Simulation summary

Nd-substituted rutile TiO2 (8-f.u. supercell, 2 Nd_Ti, 1 oxygen vacancy), lowest-energy ordering found, stress-free lattice, symmetry P1, ideal rutile axes chosen so that a ≤ b, single domain, mechanically clamped response at 0 K by DFT-PBEsol (remark: the same calculation in r2SCAN+rVV10 missed its lab check; the rutile cell is partly reconstructed; undoped rutile TiO2 comes out much too soft) → large-signal permittivity along c over ±1 MV/cm 31.6, field-induced polarization at 1 MV/cm along c (stiffer field polarity) 2.66 μC/cm², dielectric energy density at 1 MV/cm along the stiffer of the ±c directions 1.31 J/cm³, dielectric polarization induced by a c-axis bias of 1 MV/cm of the softer polarity 2.76 μC/cm², dielectric energy storage density at 1 MV/cm along the more polarizable of the +c and −c directions 1.37 J/cm³
Mg-substituted perovskite SrTiO3 (1 Mg on Sr sites per 8 formula units), stress-free, space group Amm2, pseudocubic axes a ≤ b ≤ c, single domain at 0 K and fixed strain by r2SCAN+rVV10 with PBEsol's Born charges and ε∞ (remark: this method missed its lab check; the cell is polar, so this may be a frozen ferroelectric's response; omits the quantum motion that keeps real SrTiO3 non-polar) → ΔD/(ε_0 ΔE) along a between E = ±1 MV/cm 118, induced polarization P_ind (1 MV/cm, E ∥ a) 10.33 μC/cm², energy stored per unit volume at 1 MV/cm in the a direction 4.53 J/cm³
rock-salt MgO supercell with 4 of its 16 Mg atoms replaced by Be, one quasi-random cell, (001) film clamped to the lattice of NbN, space group P1, pseudocubic axes a ≤ b, single domain at 0 K and fixed strain by r2SCAN+rVV10 with PBEsol's Born charges and ε∞ (remark: not checked against measurements; the rock-salt cell is far from its ideal form; r2SCAN+rVV10 misses the rise in permittivity seen in real (Be,Mg)O films) → ΔD/(ε_0 ΔE) normal to the film between E = ±1 MV/cm 9.52, out-of-plane induced polarization at 1 MV/cm (stiffer sense) 0.74 μC/cm², out-of-plane W_st at 1 MV/cm (stiffer field polarity) 0.37 J/cm³
TiO2 (rutile phase, 8-f.u. supercell, 1 Ti replaced with Hf), stress-free, space group C2/m, the ideal rutile cell's axes a ≤ b, single domain at 0 K and fixed strain by DFT (LDA) (remark: the same calculation in r2SCAN+rVV10 missed its lab check; undoped rutile TiO2 comes out much too soft) → large-signal permittivity along c over ±1 MV/cm 202, induced dipole moment per unit volume along c in a 1 MV/cm field 17.82 μC/cm², energy storage density at 1 MV/cm along c 8.46 J/cm³